formula; space group; theory; one-shot GW band gap [eV]
Cs₂Te₂Zn; Ibam; G0W0 from r²SCAN; 3.66